Simulation summary

According to HSE06, the (0001) surface of BaRu2O6 in P-31m (ending in half a plane of Ba over 3 O, from the bulk band edges) has a VBM depth below vacuum of 4.03 eV.

According to HSE06, the (100) surface of Bi7O5F11 in C2 (ending in F over BiF, from the bulk band edges) has a VBM depth below vacuum of 7.67 eV.